First-principles data

Formula & Space group & System & Theory & Remark & Result \\
\hline
gaseous RuO2F⁻ & - & singlet, anion of: fluorodioxoruthenium & ωB97X-D3(BJ) & - & q_Hirshfeld(Ru) 0.35 e; Hirshfeld charge per O atom -0.47 e; q_Hirshfeld(F) -0.42 e \\
atomic F adsorbed on Si(111), with one H on each top Si atom & - & coverage 0.87 per nm² & RPBE-D3//r2SCAN+rVV10 & not checked against measurements; a bond of the surface opens & adsorption energy, defined as E(adsorbate/surface) − E(surface) − E(free adsorbate) -3.20 eV; energy of adsorption from half an isolated F2 molecule -2.22 eV \\
O vacancy with added N near the amorphous Al2O3/amorphous InGa3Zn2O8 interface & - & depth in a-InGa3Zn2O8 = 1.1 Å, relative to interface 1 & HSE06 & one site in one model; its depth differs with its charge; this method missed its lab check & isotropic hyperfine coupling constant A_iso of the 14N nucleus with the most spin density, charge state +4 49.7 MHz \\
hydroxylated alpha-Al2O3 (0001) carrying 15.3 × 10¹⁴ bridging OH/cm² & - & band of the bend of OH bonded to two Al (mixed with the bend of OH bonded to two Al and Hf; the lower in wavenumber of 2 such; one mode per cell) at the reacting site after the step O-H* + HfCl4 → O-HfCl3* + HCl, supercell cross-section 1.4 nm² & r2SCAN+rVV10 & not checked against measurements; the product may have lower forms & IR intensity per cell with the field normal to the surface 19 km/mol \\
dissociative ionization of gaseous Se(SH)2 to Se(SH)⁺ + SH + 2e⁻ by electron impact & - & - & r2SCAN-D4//ωB97X-D3(BJ) & not checked against measurements; a ground state's spin is unsure & 0 K thermochemical threshold energy 11.15 eV \\
gas-phase dissociative ionization e⁻ + AlCl3(NMe3) → AlCl3⁺ + NMe3 + 2 e⁻ & - & - & ωB97M-V//ωB97X-D3(BJ) & not checked against measurements & 0 K thermochemical threshold energy 13.27 eV \\
conversion of adsorbed CH3C and adsorbed oxygen into adsorbed CH2C and adsorbed OH on Mo(111) & - & - & rev-vdW-DF2 & this method missed its lab check & activation barrier with respect to the separately adsorbed reactants 0.95 eV \\
AlF3 in the amorphous phase & - & reaction Al* + 3 F* + CH4(g) → Al vacancy + AlF2(CH3)(g) + HF(g) at a top Al atom (originally bonded to 5 F), 1.39 nm^2 surface supercell & HSE06-D3(BJ)//r2SCAN+rVV10 & r2SCAN+rVV10 missed its lab check on which materials etch; one site of one small amorphous model & ΔE_overall per atom removed 5.56 eV \\
gaseous CuCl(OH2) & - & name: aquachlorocopper & PBE0-D3(BJ)//ωB97X-D3(BJ) & not checked against measurements & VEA 0.55 eV; EA_ad (anion is a loosely bound fragment complex) 0.68 eV; anion vertical detachment energy (anion consists of loosely bound fragments) 1.95 eV \\
gas-phase dissociation CF3COMe → CF3C(O)CH2 + H & - & parent molecule: 1,1,1-trifluoroacetone & CCSD(T)//ωB97X-D3(BJ) & not checked against measurements & BDE at 0 K 4.10 eV \\
single Al adatom on a free-standing pristine GaS monolayer & - & - & r2SCAN+rVV10 & not checked against measurements & permeation barrier across the sheet, referenced to the landing site 1.22 eV \\
gaseous SiH2(NHMe2)⁻ & - & doublet, in loosely held pieces, anion of: (dimethylamine)dihydridosilicon & ωB97X-D3(BJ) & the ion is at best metastable & q_Hirshfeld(Si) -0.49 e; Hirshfeld atomic spin population of silicon 0.90 \\
F interstitial at the Σ3 (112)[1-10] symmetric tilt grain boundary of CsCl-type RuAl & - & with 1.15 solute atoms per square nanometre & PBEsol + Landauer transport & the same calculation in r2SCAN missed its lab check on pure metals' clean boundaries; may not be converged & solute-induced increase in specific grain boundary resistance 0.118 fΩ m²; resistance–area product (RA) 0.740 fΩ m²; average probability of electron reflection 50.3 %; ballistic Landauer conductance per unit area 0.6792 ×10¹⁵ S/m² \\
monoclinic hafnium zirconate & Pc & lanthanum-for-hafnium substitution, polar orthorhombic phase, Hf and Zr in alternate (001) planes, charge +2, spin 3/2, about C1 symmetry, nucleus: Zr with 7 O at 2.03 to 2.28 Å, 7.65 Å from the atom with the most spin & DD-PBE0 on HSE06 geometries & a lower, rearranged state exists; the defect's images may have set the spin's place & ⁹¹Zr quadrupole coupling constant CQ 23.3 MHz; N↑ − N↓ in the atom's Voronoi cell 0.008 electrons \\
amorphous Si2N2O surface terminated with 1.7 NH2, 3.4 OH and 3.4 NH groups per nm² & - & tricarbonyl(trimethylenemethane)ruthenium adsorbed on a full inhibitor layer of (dimethylamino)trimethylsilane (bound by SiMe3(NMe2) + H* → SiC3H9* + C2H7N; 2.5 per nm²), less one molecule per cell,, simulation cell cross-section 1.18 nm² & optB88-vdW//r2SCAN+rVV10 & not checked against measurements; one patch of a glass that a learned potential made; the slab has a lower form & adsorption energy for molecular (undissociated) adsorption, negative if favourable -0.79 eV \\
amorphous InGaZnO4 of low density (5.53 g/cm³) & - & In atom (bonded to 6 O; 3.40 Å from the defect) at interstitial H (charge -1; as H on metal; nearest metals In at 1.8 Å, In at 2.0 Å, In at 3.3 Å, Zn at 3.4 Å and Ga at 3.4 Å) & r2SCAN & not checked against measurements; a learned potential made the glass; usually not the lowest form at this charge; without the cell's charged background, about 0.2 eV higher per unit of positive charge; with the core hole its sign may differ & initial-state ΔBE(In 1s) vs. the In mean in the defect-free film -0.21 eV; change in the atom's initial-state In 1s binding energy on introducing the defect -0.08 eV \\